compound	symmetry	case	functional	remark	result
amorphous InGaZnO4 with 6.9 OH per nm²	-	surface O atom (bonded to Ga, and to Ti of the adsorbate; 0.5 Å below the adsorbate-free surface's top heavy atom) beside the adsorbed product of the step O-H* + TiCl4 → O-TiCl3* + HCl, coverage 0.86 per nm²	PBEsol ΔSCF on r2SCAN+rVV10 geometries	its lab check passed, but had no case like this; one small patch, and a learned potential made the glass; the surface is metastable, as it has a lower form; the product may have lower forms	O 1s XPS peak position on a binding-energy scale zeroed at the adsorbate-free surface's vacuum level and calibrated with one measured line 535.85 eV; O 1s relative binding energy (substrate line set to zero) 1.20 eV
clean Mo(110) surface	-	surface Mo atom (bonded to 10 Mo, and to Cl of the adsorbate; level with the adsorbate-free surface's top heavy atom; one of 6 alike) beside reacted GaCl3 (split into Ga (on Mo) and 3 × Cl (on Mo)), coverage 0.89 per nm²	r2SCAN ΔSCF on r2SCAN+rVV10 geometries	its lab check passed, but had no case like this; other products may be lower	Mo 3d5/2 core-level binding energy (CLBE, Fermi-level reference, aligned to one measured peak) 227.74 eV; Mo 3d5/2 relative binding energy (substrate line set to zero) -0.15 eV; initial-state contribution to the Mo 3d5/2 core-level shift relative to the substrate peak -0.02 eV; core-hole screening contribution to the Mo 3d5/2 BE shift relative to the substrate signal -0.13 eV
amorphous SiO2 with 4.1 OH per nm²	-	reaction [C6H4N3]* + Mo(CO)6 → [C6H4N3]Mo(CO)5* + CO at a full inhibitor layer of benzotriazole (bound by benzotriazole + OH* → C6H4N3* + H2O; 2.1 per nm²), less one molecule per cell,, 1.45 nm² cell, gas at 10 Pa	transition-state theory on rev-vdW-DF2//r2SCAN+rVV10	not checked against measurements; from a constrained structure, not a true saddle; one patch of a glass that a learned potential made; the reference layer relaxed to a lower form; the slab has a lower form; with estimated vibrations	log10 k_fwd (k_fwd in s⁻¹, adsorbed reactant) at 250 °C -1.1
Hf(OMe)4 adsorbed on bare β-Mo2N(001)	-	coverage 0.69 per nm², intact	vdW-DF2	the surface is metastable, as it has a lower form	shortest adsorbate–surface O–Mo distance 2.23 Å
I2 stacking fault on (0001) in a random wurtzite Zn0.833Mg0.167O alloy	-	without segregation	DFT-r2SCAN	this method missed its lab check	specific fault energy 87.3 mJ/m²
one Ir atom on free-standing pristine monolayer 1H-WSe2, at 2% biaxial tension	-	where it lands	r2SCAN+rVV10	this method missed its lab check	out-of-plane distance from the center plane of the sheet 2.65 Å
BeO (halite structure)	-	stress-free, space group Fm-3m, pseudocubic axes a ≤ b ≤ c	PBEsol on r2SCAN+rVV10 geometries	this method missed its lab check; the rock-salt cell is probably only metastable; the structure is a saddle, not a minimum	aa component of the electronic dielectric tensor 3.71; bb component of the electronic dielectric tensor 3.71; ε∞ along c 3.71
a-HfO2 slab with 6.7 surface OH per nm²	-	reaction O-H* + TiCl4 → O-TiCl3* + HCl, 1.19 nm² cell, gas at 10 Pa	transition-state theory on HSE06-D3(BJ)//r2SCAN+rVV10	r2SCAN+rVV10 missed its lab check on sticking probabilities; includes a surface proton's move; one patch of a glass that a learned potential made; the adsorbed molecule has a nearly broken bond	Arrhenius activation energy Ea with the adsorbed state as initial state, T = 250 °C 0.76 eV; log10 k_fwd (k_fwd in s⁻¹, adsorbed reactant) at 250 °C 5.5
gaseous MnOF2	-	name: difluorooxomanganese	ωB97M-V//ωB97X-D3(BJ)	spin-contaminated	O 2p character of the orbital vacated on vertical ionization 75 %; Mn 3d character of the orbital vacated on vertical ionization 21 %; RMS radius of the orbital vacated by vertical ionization 1.1 Å
Sn2F4 in the solid state	-	molecules joined by long bonds, space group C2/c, 4 formula units per primitive cell	r2SCAN-D4//rev-vdW-DF2	the same calculation in rev-vdW-DF2 missed its lab check on differences between like compounds; melting and decomposition are ignored	log10 of the vapor pressure in Pa at 25 °C -15.8; log10 of the vapor pressure in Pa at 350 °C 0.1; log10 of the vapor pressure in Pa at 400 °C 1.1; log10 of the vapor pressure in Pa at 450 °C 2.1; temperature at which the vapour pressure of the solid reaches 1 Torr 727 K
amorphous In-Ga-Zn oxide (In:Ga:Zn = 1:3:2)	-	O atom (bonded to 2 Ga and 2 Zn at 1.85 to 2.42 Å), defect-free, quenched sample 3	DFT-r2SCAN	such values missed their lab check; a learned potential made the glass	¹⁷O quadrupolar coupling constant C_Q 4.55 MHz; electric field gradient asymmetry parameter 0.36
the gas-phase dissociative ionization e⁻ + PCl2(NHMe) → PCl2 + NHMe⁺ (rearranged) + 2 e⁻	-	-	r2SCAN-D4//ωB97X-D3(BJ)	not checked against measurements	thermochemical threshold at 0 K 9.22 eV
hydroxylated monoclinic ZrO2(-111), with 2.3 terminal OH, 2.3 bridging OH and 2.3 H2O per nm²	-	reaction O-H* + GaMe3 → O-GaMe2* + CH4 (first ligand exchange), 1.33 nm² cell	transition-state theory on ωB97M-V//r2SCAN+rVV10	r2SCAN+rVV10 missed its lab check on barriers	log10 of the number of barrier crossings per second per free site from the gas at 1 Torr, 200 °C 2.0; log10 of the number of barrier crossings per second per free site from the gas at 1 Torr, 300 °C 1.6; log10 of the number of barrier crossings per second per free site from the gas at 1 Torr, 400 °C 1.3
β-Si3N4	-	pair made of substitutional C on the N site and a missing N atom, charge +1, spin 1/2, on the N site with 3 Si at a mean 1.74 Å and the N site with 3 Si at a mean 1.74 Å, about C1 symmetry, nucleus: N with 3 Si at 1.72 to 1.74 Å, 2.8 Å from the atom with the most spin	DFT-HSE06	this charge is never the stable one	principal component of A(¹⁴N) with the smallest absolute value 5.18 MHz; ¹⁴N principal hyperfine coupling constant (middle by magnitude) 5.23 MHz; ¹⁴N HFC tensor principal value of greatest magnitude 9.57 MHz; core spin-polarisation contribution to the ¹⁴N Fermi contact term -1.24 MHz
Y5Ge4	Cmce	r2SCAN structure, axes b < c < a	DFT-HSE06	-	G/A (ballistic) across (111) 0.250 ×10¹⁵ S/m²
a-InGaO (In:Ga = 1:1)	-	O atom (bonded to 2 In and 1 Ga at 1.88 to 2.16 Å), defect-free, quenched sample 2	LAK on r2SCAN geometries	such values missed their lab check; a learned potential made the glass	¹⁷O quadrupolar coupling constant C_Q 3.78 MHz
gaseous allyl	-	name: allyl radical	binary-encounter-Bethe (BEB) theory on Hartree-Fock orbitals with an ωB97M-V threshold	not checked against measurements	10 eV total electron ionisation (EI) cross-section 0.230 Å²; 12 eV total electron ionisation (EI) cross-section 0.505 Å²; 15 eV total electron ionisation (EI) cross-section 1.13 Å²; 20 eV total electron ionisation (EI) cross-section 2.62 Å²; 30 eV total electron ionisation (EI) cross-section 4.99 Å²; 50 eV total electron ionisation (EI) cross-section 6.99 Å²
CH3NH2* fragmentation step giving CH3* + NH2* on a CoAl(110) slab with an Al/Co mixed termination	-	-	harmonic transition-state theory on r2SCAN+rVV10//rev-vdW-DF2	the same calculation in rev-vdW-DF2 missed its lab check on barriers; the slab's lower magnetic state isn't used	200 °C forward rate constant, log10(k/s⁻¹) -8.9; 300 °C forward rate constant, log10(k/s⁻¹) -4.9; 400 °C forward rate constant, log10(k/s⁻¹) -2.2; lg(k_rev/s⁻¹) at 300 °C, site-normalised, unit coverages -10.8; log10 of the reaction probability per gas-surface collision at 300 °C -11.2
the gas-phase dissociative electron attachment e⁻ + NiF(OH) → NiF⁻ + OH	-	-	CCSD(T)//ωB97X-D3(BJ)	not checked against measurements; a ground state's spin is unsure; an electronic state is unsure	thermochemical threshold at 0 K 2.82 eV
amorphous In-Ga-Zn oxide (In:Ga:Zn = 2:3:1)	-	O atom (bonded to 2 In and 1 Ga; 2.00 Å from the defect) at an O vacancy holding two H (charge +2; as one H on metal and a hydroxyl; the missing O was bonded to 2 In, 1 Ga and 1 Zn; nearest metals Ga at 1.8 Å, In at 2.2 Å, Zn at 2.5 Å, In at 2.5 Å and In at 3.6 Å)	LAK on r2SCAN geometries	such values missed their lab check; a learned potential made the glass	¹⁷O quadrupolar coupling constant C_Q 4.67 MHz
bare Ru(0001)	-	surface Ru atom (bonded to 9 Ru, and to Ru of the adsorbate; level with the adsorbate-free surface's top heavy atom; one of 3 alike) beside the adsorbed product of the step RuCp2 → Ru(C5H5)* + C5H5*, coverage 0.99 per nm²	r2SCAN on r2SCAN+rVV10 geometries	the product may have lower forms	ground-state QTAIM charge of Ru -0.04 e; Bader charge on Ru in the core-hole state, including the charge of the hole -0.35 e
TiN	-	missing N atom	RPBE	not checked against measurements	relaxation volume ΔV_rel -0.3 Å^3; rate of change of formation energy with (001) in-plane biaxial tensile strain 7 meV/%; formation energy change per unit tensile strain under [100] uniaxial stress 3 meV/%
otherwise H-terminated 4H-SiC(000-1) with bilayer steps	-	reaction N2(g) → N2* (addition to dangling bonds; one N atom bonds to each site) at an atom of a step's edge and a top atom bonded to it (bare Si and bare C), 2.62 nm² cell	r2SCAN+rVV10	-	d(N–Si) at the TS (bond formed) 1.88 Å; d(N–C) at the TS (bond formed) 1.86 Å; νi(TS), lower bound 202 cm⁻¹
gaseous Nb(NtBu)H2⁻	-	triplet, anion of: (tert-butylimido)dihydridoniobium	ωB97X-D3(BJ)	-	interatomic distance d(Nb-N) 1.789 Å; Nb–H interatomic distance (central atom to ligand) 1.904 Å; hydrogen–niobium–hydrogen angle 125 °; smallest H–Nb–N bond angle 117 °; maximum H–Nb–N valence angle 118 °